First-principles data

1. IrAsS in Pca2<sub>1</sub>, temperature: 300: Boltzmann equation in PET-MAD, on a structure that the potential relaxed and DFT didn't mean LTC at 300 K (phonon Boltzmann equation, machine-learned force field) 34.60 W/(m K), lattice contribution to the thermal conductivity at 300 K, maximum over all directions (Boltzmann transport, machine-learnt potential) 35.71 W/(m K), smallest principal value of the MLIP-based BTE lattice thermal conductivity tensor at 300 K 32.87 W/(m K), lattice thermal conductivity anisotropy ratio κ<sub>max</sub>/κ<sub>min</sub> at 300 K (BTE, machine-learned potential) 1.09, κ<sub>L</sub>,avg (300 K, isotopically pure, BTE, MLIP) 34.95 W/(m K), mean frequency-normalised phonon linewidth at 300 K from MLIP-based Boltzmann transport 0.27 %
2. BaCu2Te2 in Pnma, temperature: 300: Boltzmann equation in PET-MAD, on a structure that the potential relaxed and DFT didn't mean LTC at 300 K (phonon Boltzmann equation, machine-learned force field) 0.66 W/(m K), lattice contribution to the thermal conductivity at 300 K, maximum over all directions (Boltzmann transport, machine-learnt potential) 0.82 W/(m K), smallest principal value of the MLIP-based BTE lattice thermal conductivity tensor at 300 K 0.53 W/(m K), lattice thermal conductivity anisotropy ratio κ<sub>max</sub>/κ<sub>min</sub> at 300 K (BTE, machine-learned potential) 1.55, κ<sub>L</sub>,avg (300 K, isotopically pure, BTE, MLIP) 0.66 W/(m K), mean frequency-normalised phonon linewidth at 300 K from MLIP-based Boltzmann transport 6.23 %; vs observed: thermal conductivity = 2.3 W/(m K) (α-BaCu2S2 type, 300 K, as-prepared, degenerate semiconductor)
3. magnesium cobalt fluoride MgCoF<sub>6</sub> in R-3, temperature: 300: Boltzmann equation in PET-OMat, on a structure that the potential relaxed and DFT didn't (remark: without scattering by spins) mean LTC at 300 K (phonon Boltzmann equation, machine-learned force field) 5.15 W/(m K), lattice contribution to the thermal conductivity at 300 K, maximum over all directions (Boltzmann transport, machine-learnt potential) 6.18 W/(m K), smallest principal value of the MLIP-based BTE lattice thermal conductivity tensor at 300 K 4.64 W/(m K), lattice thermal conductivity anisotropy ratio κ<sub>max</sub>/κ<sub>min</sub> at 300 K (BTE, machine-learned potential) 1.33, κ<sub>L</sub>,avg (300 K, isotopically pure, BTE, MLIP) 5.16 W/(m K), κ<sub>lat</sub> (a axis, 300 K, MLIP-BTE) 4.64 W/(m K)
4. pyrochlore Cd<sub>2</sub>Ta<sub>2</sub>O<sub>7</sub>, temperature: 300: Boltzmann equation in PET-MAD, on a structure that the potential relaxed and DFT didn't mean LTC at 300 K (phonon Boltzmann equation, machine-learned force field) 2.50 W/(m K), lattice contribution to the thermal conductivity at 300 K, maximum over all directions (Boltzmann transport, machine-learnt potential) 2.50 W/(m K), smallest principal value of the MLIP-based BTE lattice thermal conductivity tensor at 300 K 2.50 W/(m K), lattice thermal conductivity anisotropy ratio κ<sub>max</sub>/κ<sub>min</sub> at 300 K (BTE, machine-learned potential) 1.00, κ<sub>L</sub>,avg (300 K, isotopically pure, BTE, MLIP) 2.51 W/(m K), mean frequency-normalised phonon linewidth at 300 K from MLIP-based Boltzmann transport 4.69 %
5. barium silver telluride BaAg<sub>2</sub>Te<sub>2</sub> in Pnma, temperature: 300: Boltzmann equation in PET-MAD, on a structure that the potential relaxed and DFT didn't mean LTC at 300 K (phonon Boltzmann equation, machine-learned force field) 0.421 W/(m K), lattice contribution to the thermal conductivity at 300 K, maximum over all directions (Boltzmann transport, machine-learnt potential) 0.53 W/(m K), smallest principal value of the MLIP-based BTE lattice thermal conductivity tensor at 300 K 0.36 W/(m K), lattice thermal conductivity anisotropy ratio κ<sub>max</sub>/κ<sub>min</sub> at 300 K (BTE, machine-learned potential) 1.45, κ<sub>L</sub>,avg (300 K, isotopically pure, BTE, MLIP) 0.42 W/(m K), mean frequency-normalised phonon linewidth at 300 K from MLIP-based Boltzmann transport 7.86 %
6. SrGaAsO in P63mc, temperature: 300: Boltzmann equation in PET-MAD, on a structure that the potential relaxed and DFT didn't mean LTC at 300 K (phonon Boltzmann equation, machine-learned force field) 7.79 W/(m K), lattice contribution to the thermal conductivity at 300 K, maximum over all directions (Boltzmann transport, machine-learnt potential) 9.13 W/(m K), smallest principal value of the MLIP-based BTE lattice thermal conductivity tensor at 300 K 5.10 W/(m K), lattice thermal conductivity anisotropy ratio κ<sub>max</sub>/κ<sub>min</sub> at 300 K (BTE, machine-learned potential) 1.79, κ<sub>L</sub>,avg (300 K, isotopically pure, BTE, MLIP) 7.87 W/(m K), mean frequency-normalised phonon linewidth at 300 K from MLIP-based Boltzmann transport 0.97 %
7. CaTiTeO<sub>6</sub> in P312, temperature: 300: Boltzmann equation in PET-MAD, on a structure that the potential relaxed and DFT didn't mean LTC at 300 K (phonon Boltzmann equation, machine-learned force field) 7.86 W/(m K), lattice contribution to the thermal conductivity at 300 K, maximum over all directions (Boltzmann transport, machine-learnt potential) 9.33 W/(m K), smallest principal value of the MLIP-based BTE lattice thermal conductivity tensor at 300 K 4.91 W/(m K), lattice thermal conductivity anisotropy ratio κ<sub>max</sub>/κ<sub>min</sub> at 300 K (BTE, machine-learned potential) 1.90, κ<sub>L</sub>,avg (300 K, isotopically pure, BTE, MLIP) 8.00 W/(m K), mean frequency-normalised phonon linewidth at 300 K from MLIP-based Boltzmann transport 1.46 %
8. BaTi(PO<sub>4</sub>)<sub>2</sub> in C2/c, temperature: 300: Boltzmann equation in PET-MAD, on a structure that the potential relaxed and DFT didn't mean LTC at 300 K (phonon Boltzmann equation, machine-learned force field) 1.51 W/(m K), lattice contribution to the thermal conductivity at 300 K, maximum over all directions (Boltzmann transport, machine-learnt potential) 2.44 W/(m K), smallest principal value of the MLIP-based BTE lattice thermal conductivity tensor at 300 K 0.83 W/(m K), lattice thermal conductivity anisotropy ratio κ<sub>max</sub>/κ<sub>min</sub> at 300 K (BTE, machine-learned potential) 2.94, κ<sub>L</sub>,avg (300 K, isotopically pure, BTE, MLIP) 1.52 W/(m K), off-diagonal fraction κ<sub>OD</sub>/κ<sub>L</sub> at 300 K (phonon Boltzmann transport, MLFF) 29.74 %
9. potassium beryllium phosphide K<sub>4</sub>BeP<sub>2</sub> in R-3m, temperature: 300: Boltzmann equation in PET-MAD, on a structure that the potential relaxed and DFT didn't mean LTC at 300 K (phonon Boltzmann equation, machine-learned force field) 1.43 W/(m K), lattice contribution to the thermal conductivity at 300 K, maximum over all directions (Boltzmann transport, machine-learnt potential) 1.43 W/(m K), smallest principal value of the MLIP-based BTE lattice thermal conductivity tensor at 300 K 1.42 W/(m K), lattice thermal conductivity anisotropy ratio κ<sub>max</sub>/κ<sub>min</sub> at 300 K (BTE, machine-learned potential) 1.00, κ<sub>L</sub>,avg (300 K, isotopically pure, BTE, MLIP) 1.43 W/(m K), mean frequency-normalised phonon linewidth at 300 K from MLIP-based Boltzmann transport 4.41 %
10. Mg2SnSiN4 in Pmn21, temperature: 300: Boltzmann equation in PET-MAD, on a structure that the potential relaxed and DFT didn't mean LTC at 300 K (phonon Boltzmann equation, machine-learned force field) 41.91 W/(m K), lattice contribution to the thermal conductivity at 300 K, maximum over all directions (Boltzmann transport, machine-learnt potential) 45.19 W/(m K), smallest principal value of the MLIP-based BTE lattice thermal conductivity tensor at 300 K 36.08 W/(m K), lattice thermal conductivity anisotropy ratio κ<sub>max</sub>/κ<sub>min</sub> at 300 K (BTE, machine-learned potential) 1.25, κ<sub>L</sub>,avg (300 K, isotopically pure, BTE, MLIP) 45.18 W/(m K), mean frequency-normalised phonon linewidth at 300 K from MLIP-based Boltzmann transport 0.42 %
11. scandium vanadium oxide ScVO<sub>3</sub> in Ibca, temperature: 300: Boltzmann equation in PET-OMat, on a structure that the potential relaxed and DFT didn't (remark: without scattering by spins) mean LTC at 300 K (phonon Boltzmann equation, machine-learned force field) 11.16 W/(m K), lattice contribution to the thermal conductivity at 300 K, maximum over all directions (Boltzmann transport, machine-learnt potential) 12.01 W/(m K), smallest principal value of the MLIP-based BTE lattice thermal conductivity tensor at 300 K 10.57 W/(m K), lattice thermal conductivity anisotropy ratio κ<sub>max</sub>/κ<sub>min</sub> at 300 K (BTE, machine-learned potential) 1.14, κ<sub>L</sub>,avg (300 K, isotopically pure, BTE, MLIP) 11.17 W/(m K), κ<sub>lat</sub> (a axis, 300 K, MLIP-BTE) 12.01 W/(m K)
12. copper magnesium indium sulfide CuMg<sub>2</sub>InS<sub>4</sub> in I-42m, temperature: 300: Boltzmann equation in PET-MAD, on a structure that the potential relaxed and DFT didn't mean LTC at 300 K (phonon Boltzmann equation, machine-learned force field) 8.27 W/(m K), lattice contribution to the thermal conductivity at 300 K, maximum over all directions (Boltzmann transport, machine-learnt potential) 8.96 W/(m K), smallest principal value of the MLIP-based BTE lattice thermal conductivity tensor at 300 K 6.91 W/(m K), lattice thermal conductivity anisotropy ratio κ<sub>max</sub>/κ<sub>min</sub> at 300 K (BTE, machine-learned potential) 1.30, κ<sub>L</sub>,avg (300 K, isotopically pure, BTE, MLIP) 8.35 W/(m K), mean frequency-normalised phonon linewidth at 300 K from MLIP-based Boltzmann transport 2.51 %
13. calcium nitride Ca<sub>3</sub>N<sub>2</sub> in Ia-3, temperature: 300, grain: 20: Boltzmann equation in PET-MAD, on a structure that the potential relaxed and DFT didn't mean LTC at 300 K (phonon Boltzmann equation, machine-learned force field) 5.45 W/(m K), lattice contribution to the thermal conductivity at 300 K, maximum over all directions (Boltzmann transport, machine-learnt potential) 5.45 W/(m K), smallest principal value of the MLIP-based BTE lattice thermal conductivity tensor at 300 K 5.45 W/(m K), lattice thermal conductivity anisotropy ratio κ<sub>max</sub>/κ<sub>min</sub> at 300 K (BTE, machine-learned potential) 1.00, κ<sub>L</sub>,avg (300 K, isotopically pure, BTE, MLIP) 5.47 W/(m K), mean frequency-normalised phonon linewidth at 300 K from MLIP-based Boltzmann transport 2.40 %
14. beryllium tin phosphide BeSnP<sub>2</sub> in I-42d, temperature: 300: Boltzmann equation in PET-MAD, on a structure that the potential relaxed and DFT didn't mean LTC at 300 K (phonon Boltzmann equation, machine-learned force field) 33.25 W/(m K), lattice contribution to the thermal conductivity at 300 K, maximum over all directions (Boltzmann transport, machine-learnt potential) 34.39 W/(m K), smallest principal value of the MLIP-based BTE lattice thermal conductivity tensor at 300 K 30.97 W/(m K), lattice thermal conductivity anisotropy ratio κ<sub>max</sub>/κ<sub>min</sub> at 300 K (BTE, machine-learned potential) 1.11, κ<sub>L</sub>,avg (300 K, isotopically pure, BTE, MLIP) 38.68 W/(m K), mean frequency-normalised phonon linewidth at 300 K from MLIP-based Boltzmann transport 0.30 %
15. Y<sub>2</sub>CSe in R-3m, temperature: 300: Boltzmann equation in PET-MAD, on a structure that the potential relaxed and DFT didn't mean LTC at 300 K (phonon Boltzmann equation, machine-learned force field) 9.87 W/(m K), lattice contribution to the thermal conductivity at 300 K, maximum over all directions (Boltzmann transport, machine-learnt potential) 11.59 W/(m K), smallest principal value of the MLIP-based BTE lattice thermal conductivity tensor at 300 K 9.00 W/(m K), lattice thermal conductivity anisotropy ratio κ<sub>max</sub>/κ<sub>min</sub> at 300 K (BTE, machine-learned potential) 1.29, κ<sub>L</sub>,avg (300 K, isotopically pure, BTE, MLIP) 10.34 W/(m K), mean frequency-normalised phonon linewidth at 300 K from MLIP-based Boltzmann transport 1.47 %
16. Ga<sub>2</sub>SiTe in I-42d, temperature: 300, grain: 20: Boltzmann equation in PET-MAD, on a structure that the potential relaxed and DFT didn't mean LTC at 300 K (phonon Boltzmann equation, machine-learned force field) 13.52 W/(m K), lattice contribution to the thermal conductivity at 300 K, maximum over all directions (Boltzmann transport, machine-learnt potential) 13.97 W/(m K), smallest principal value of the MLIP-based BTE lattice thermal conductivity tensor at 300 K 12.63 W/(m K), lattice thermal conductivity anisotropy ratio κ<sub>max</sub>/κ<sub>min</sub> at 300 K (BTE, machine-learned potential) 1.11, κ<sub>L</sub>,avg (300 K, isotopically pure, BTE, MLIP) 13.94 W/(m K), mean frequency-normalised phonon linewidth at 300 K from MLIP-based Boltzmann transport 0.52 %